DFT results

crystal & symmetry & system & theory & remark & result \\
\hline
Mn substituting for Co at the coincidence interface of B20 CoSi(001) with Ti-terminated TiN(111) & - & one solute atom per 1.15 nm², matched at 6:15 surface cells, rotated by 0°, TiN strained by 1.5% and -2.4% & r2SCAN & not checked against measurements; an idealized interface, with no sites tried inside the TiN; r2SCAN probably overstates its magnetism; the host has moments that may be an artifact; the interface was relaxed in a higher electronic state & segregation energy at the most stable site, relative to a substitutional site in bulk CoSi (negative = favorable segregation) -0.77 eV \\
added Cu atom in a-TiN & - & largest-void insertion with ionic relaxation, mean of the per-site values & r2SCAN & this method missed its lab check; a learned potential made the glass; single hops understate the barrier to diffusion & minimum single-hop barrier 1.23 eV \\
amorphous indium gallium zinc oxide with an atomic ratio of In:Ga:Zn = 1:3:2 & - & Ga atom (bonded to 5 O at 1.85 to 1.98 Å), non-defective cell, melt-quench realization 8 & r2SCAN & such values missed their lab check; a learned potential made the glass & gallium-71 quadrupolar coupling C_Q 6.5 MHz; EFG asymmetry parameter η 0.47 \\
the gas-phase abstraction IrCl(CO)3 + SiH3 → Ir(CO)3 + SiH3Cl & - & - & ωB97X-D3(BJ) & - & net atomic charge of Ir in the first product by Hirshfeld partitioning -0.07 e; length of the newly formed Si–Cl bond in the second product 2.05 angstrom; Mayer bond order of the new Si-Cl bond in the second product 1.13; Hirshfeld charge on Si in the second product 0.34 e \\
the aqueous cleavage of the Si-O bond of Si(OH)F2-OH by F⁻ with NH4⁺ & - & 3 further explicit waters, etchant at 1 mol/L, its parts already together, associative path & ωB97M-V/C-PCM//B3LYP-D4 & this method missed its lab check & maximum Gibbs energy rise from the reactants or any minimum to a later transition state at 25 °C 54.3 kJ mol⁻¹; log10(k$_{Eyring}$/s⁻¹) per bond at 25 °C with 1 mol/L pre-associated etchant 3.3 \\
transition state for conversion of TiF$_4$ and HBr into TiBrF$_3$ and HF by homogeneous vapor-phase protonolysis & - & singlet PES & ωB97X-D3(BJ) & - & imaginary frequency magnitude 584 cm⁻¹; total Hirshfeld charge of the reactant 1 fragment -0.04 e \\
Ir(CH$_2$CHCH)/IrSi(011) (b < a < c setting, Si-terminated) with 15.3 Si/nm² preadsorbed & - & supercell area of 1.57 nm² & optB88-vdW//rev-vdW-DF2 & the same calculation in rev-vdW-DF2 missed its lab check on clean surfaces; the surface itself rearranges; the layer is metastable & formation energy (reference species: Ir(s), CH$_4$(g), H$_2$(g)) 1.46 eV \\
β-Ga2O3 & C2/m & Be on Ga's site, charge +1, spin 1, on the Ga site with 4 O at a mean 1.84 Å, about C1 symmetry & PBEsol on HSE06 geometries & a lower, rearranged state exists & summed spin population Σρ(Be) -0.01 electrons; summed spin population Σρ(Ga) -0.03 electrons; summed spin population Σρ(O) 2.04 electrons \\
cubic Ni & No. 225 & Br at a vacancy trap site, FM, Br–Ni CN = 12, incl. E$_f$(vacancy), μ_Br from HBr less the released H$_2$ & r²SCAN on rescaled RPBE geometries & not checked against measurements; this functional tends to overestimate metals' moments & solution energy E$_{sol}$ excluding zero-point energy 3.33 eV; solution energy including RPBE zero-point energy 3.32 eV \\
hydroxylated α-cristobalite SiO$_2$(101) (single silanols, 4.9 OH/nm²) & - & loss peak (mostly the O-H stretch of OH bonded to Hf; the lower in wavenumber of 2 such) in the infrared difference spectrum (after less before, reacting groups only, field normal to the surface, 20 cm-1 line width) of the step Hf-O-H* + Zr(NMe2)4 → Hf-O-Zr(NMe2)3* + HNMe2 (earlier: HfCl4 binds at O-H and loses Cl as HCl, then H2O replaces the grafted group's Cl with OH, releasing HCl (three times)), 1.6 nm² surface cell & r²SCAN+rVV10 & such values missed their lab check in r2SCAN+rVV10; the product may have lower forms & harmonic vibrational wavenumber ν̃ 3807 cm⁻¹ \\
reaction Si$_3$H$_8$* → SiH$_3$SiH$_2$* + SiH$_3$* on Si-terminated TaSi$_2$(10$\bar{1}$2) whose surface already holds 7.9 CH$_3$ per nm² & - & supercell area of 1.53 nm² & optB88-vdW//rev-vdW-DF2 & the same calculation in rev-vdW-DF2 missed its lab check on clean surfaces' barriers; the layer has a lower arrangement that the search missed; the surface itself rearranges; counts from the reactant's rearranged layer; the top may be too high, as its layer is in a higher form than the reactant's; it binds differently on the clean surface; the clean surface's value is doubtful; further bonds break past the saddle & E$_{TS}$(covered) − E$_{TS}$(clean), both relative to the gas phase 1.63 eV \\
aqueous Sn-O scission with H$_2$O$_2$ as the etching species (no O-O cleavage, Sn(OH)$_2$F-OSn(OH)$_3$ cluster for SnO$_2$) & - & 1 M etchant, 3 more waters treated explicitly, bond from the metal to the incoming group forms first & r²SCAN-D4/SMD//B3LYP-D4 & this method missed its lab check; the change with temperature is unreliable; the metal has fewer neighbors than in many solids, so may react far more easily than its film; the metal may hold too few waters; ωB97M-V's barriers on metals are below measured ones; forms with a further bridge, which can be much lower, were left out & log10 of the Eyring rate constant per bond (s⁻¹) at 80 °C and 1 M etchant 5.5 \\
bare a-HfO$_2$ modified by 2:1 Cl-for-O replacement (5.0/nm²) & - & recoil ejection of HfCl4 from the surface, collective outward surface-normal recoil of 2.581 eV on HfCl$_4$ with its co-shared ligands, 1 Hf-O, 1 Hf-Cl and 1 Cl-Hf substrate bonds, Hf 1.94 Å below the highest atom, 1.19 nm² cell, 0 K, one trajectory & r²SCAN molecular dynamics & may be off, as the trajectory didn't conserve energy well; a learned potential made the glass & normal kinetic energy of HfCl$_4$ at 44.04 fs 1.68 eV; normal kinetic energy of HfCl$_4$ at 104.04 fs 0.98 eV; normal kinetic energy of HfCl$_4$ at 170.04 fs 0.76 eV; normal kinetic energy of HfCl$_4$ at 254.04 fs 0.47 eV; normal kinetic energy of HfCl$_4$ at 353.03 fs 0.40 eV; normal kinetic energy of HfCl$_4$ at 458.03 fs 0.35 eV \\
Rh(CH3)(PF3)2 adsorbed on Rh(100) & - & - & r²SCAN+rVV10//rev-vdW-DF2 & the same calculation in rev-vdW-DF2 missed its lab check; a bond is so stretched that an adsorbate may be little more than its pieces & reaction energy of formation from solid rhodium and the gases CH$_4$, HF, PH$_3$ and H$_2$ -6.08 eV \\
the aqueous oxidation of the Ge-H bond of GeH(SiH3)2-H (a cluster model of SiGe) by H2SO5 & - & 3 further explicit waters, etchant at 1 mol/L, its parts already together, one-step oxidation & ωB97M-V/SMD//B3LYP-D4 & this method missed its lab check; B3LYP-D4 and ωB97M-V disagree, so the saddle may be misplaced; probably too high, as this functional overestimates saddles with a long O-O bond; ωB97M-V's barriers for Ge and SiGe are far above those from measured etch rates & gas-phase electronic contribution to the activation free energy at 25 °C 87.5 kJ mol⁻¹; continuum solvation component of the Gibbs free energy barrier at 25 °C -4.6 kJ mol⁻¹; zero-point energy contribution to the Gibbs free energy of activation at 25 °C -3.0 kJ mol⁻¹; thermal enthalpy correction to ΔG‡ (excluding ZPE) at 25 °C 2.4 kJ mol⁻¹; contribution of the entropy of activation to ΔG‡ at 25 °C (−TΔS‡) 47.3 kJ mol⁻¹ \\
otherwise clean Si$_{0.5}$Ge$_{0.5}$(001)-(2×1) coherently strained to Si (−2.0% strain) & - & reaction SiHCl* → SiCl* + H* (decomposition of an adsorbed fragment; the group's H moves to a surface Ge atom that is bonded to its site) bridging neighbouring atoms of two dimers in one row (Si and Si), 2.36 nm² supercell & transition-state theory on HSE06-D3(BJ)//r²SCAN+rVV10 & r2SCAN+rVV10 missed its lab check on barriers; one random arrangement of the alloy; the reference surface relaxed to a lower form & log10(k/s⁻¹) at 400 °C 5.6; log10(k/s⁻¹) at 600 °C 7.4; log10(k/s⁻¹) at 800 °C 8.5; log10(k/s⁻¹) at 1000 °C 9.3 \\
hexagonal Ti$_3$SiC$_2$ & No. 194 & vacancy-mediated molybdenum diffusion, Si-site substitutional–vacancy pair, vacancy also on the Si site & RPBE on r²SCAN geometries & the same calculation in r2SCAN missed its lab check; diffusion in real samples may be far faster & activation energy of diffusion with equilibrium vacancies, referenced to bulk Si 2.91 eV \\
tetragonal SrTiO3 & I4/mcm & Co on Ti's site, net spin 4 μB at charge -1 and 3 μB at charge -2 & HISS & depends on the cell's size; may include a distortion of the host itself; from an extrapolated curve; such barriers missed their lab check, and real ones can be far lower & ΔE$_b$ for hole capture, q = -2 (classical, from potential energy curves along the configuration coordinate) 0.26 eV \\
zinc-blende GaSb & F-43m & Ga on Sb's site, net spin 1 μB at charge -1 and 0 μB at charge -2 & HISS & such barriers missed their lab check, and real ones can be far lower & E$_b$,n (classical, CC diagram, q = -1 before capture) 0.28 eV \\
second intermediate in the aqueous cleavage of the Si-Si bond of SiH2-SiH2 in the ring SiH2(SiH2)5 (a cluster model of amorphous silicon) by HF2⁻ & - & 3 further explicit waters, etchant at 1 mol/L, associative path; at this point: with the bond broken and a new group on the center & B3LYP-D4/C-PCM & - & r(Si–Si_leaving) 3.442 angstrom; new Si–F bond length 1.671 angstrom; bond angle between the newly attached and departing groups 159 ° \\
CHCNH$_2$* → CHCNH* + H* on Al/Cu-terminated θ-CuAl$_2$(101) & - & - & rev-vdW-DF2 & not checked against measurements & reaction energy with each species adsorbed separately 0.17 eV \\
amorphous indium gallium zinc oxide with an atomic ratio of In:Ga:Zn = 4:1:1 & - & O atom (of those within 4 Å) whose 1s level changes most at an O vacancy (charge 0) & r2SCAN & such values missed their lab check; a learned potential made the glass; some sites may ionize in a larger cell; some sites aren't minima in HSE06; some sites include a lasting rearrangement of the glass & mean absolute ¹⁷O NQCC (C_Q) of 25 oxygen sites 3.58 MHz; ¹⁷O C_Q magnitude (min of 25 sites) 0.96 MHz; max abs(C_Q) of ¹⁷O over 25 sites 5.97 MHz; 1σ scatter of absolute ¹⁷O C_Q values over 25 sites 1.44 MHz; absolute value of C_Q(¹⁷O), averaged over the 4 sites with 2 In + 1 Ga coordination 4.46 MHz; absolute value of C_Q(¹⁷O), averaged over the 3 sites with 2 In + 1 Zn coordination 5.19 MHz \\
the first intermediate in the aqueous cleavage of the Si-O bond of Si(OH)2F-OSiH3 (a cluster model of SiO2) by H3PO4 & - & no further explicit waters, etchant at 1 mol/L, associative path; at this point: adduct & B3LYP-D4/C-PCM & - & Si–O distance to the leaving group 1.642 angstrom \\
otherwise uncovered (10$\bar{1}$0) surface of InN & - & reaction H* + H* → H2(g) (recombinative desorption) at two bonded surface atoms (In-H and N-H), 1.61 nm² supercell & transition-state theory on r²SCAN+rVV10 & this method missed its lab check on barriers & log10(k/s⁻¹) at 400 °C -4.1; log10(k/s⁻¹) at 550 °C -0.9; log10(k/s⁻¹) at 700 °C 1.3 \\